Simulation summary

compound; symmetry; case; functional; remark; result; lab value
Ca3Ag2Sn2As4; P-3m1; +0.5% biaxial strain in the (0001) plane; HSE06 hybrid DFT; -; density of states within about 0.4 eV of the Fermi level 0.088 states/eV per atom; -
Mg2Sc2Ti; I4/mmm, #139; -; GGA-PBEsol; -; "elastic constant C33 80.11 GPa; elastic constant C44 59.32 GPa; Poisson's ratio (Hill average) 0.244; longitudinal speed of sound in a polycrystal 5.939 km/s; transverse speed of sound in a polycrystal 3.455 km/s; elastic Debye temperature 410.9 K"; -
calcite-type FeBO3; -; +1% uniaxial strain along [0001]; r2SCAN meta-GGA; -; "lattice constant a 4.615 Å; lattice constant c 14.59 Å; density 4.244 g/cm³; mean distance to the nearest neighbour 1.509 Å; shortest distance from Fe to its first shell of neighbours 2.028 Å; longest distance from Fe to its first shell of neighbours 2.028 Å"; "unstrained FeBO3 (calcite structure, R-3c): a = 4.626, c = 14.496 Å; unstrained FeBO3 (trigonal, R-3c): density 4.28 g/cm³ (298 K, X-ray density)"
V2Hf2S5Se3; Pm, #6; -; HLE17; -; magnetic moment 0.2 μB per atom; -
BeAu2F4; I-42m; -; GGA-PBEsol; -; "reflectance at 589 nm 13.28 %; refractive index at 589 nm 2.082; extinction coefficient at 589 nm 0.324; refractive index at 193 nm 1.567; extinction coefficient at 193 nm 0.684"; -
LiMgPtBi; F-43m, #216; -; BLYP; -; formation energy -0.5 eV per atom; -
BaSeF6; C2; -; GGA-PBEsol; -; "density 4.625 g/cm³; mean distance to the nearest neighbour 2.030 Å; lattice constant a 6.467 Å; lattice constant b 7.421 Å; lattice constant c 5.051 Å; β of the conventional cell 101.9 °"; -
InSbSSe2; P3m1; -0.5% uniaxial strain along [11-20]; r2SCAN+rVV10; -; calculated band gap 0.6 eV; -
NbTiMoS6; P3m1, #156; +2% biaxial strain in the (0001) plane, other dimensions held; MS-PBEl; doubtful: the average over energy may be far from the value at the Fermi level itself, and can even change the other way; density of states within about 0.2 eV of the Fermi level 0.450 states/eV per atom; -
Pb3MgS4; Pmm2, #25; -; HSEsol; -; calculated smallest direct gap 0.919 eV; -
Cd3SnTe4; Pm-3m, #221; -; HSE06 hybrid DFT; -; calculated band gap 0.0 eV; -
Zr2FeRh; Cmmm, #65; -; GGA-PBEsol; -; formation energy -0.5 eV per atom; -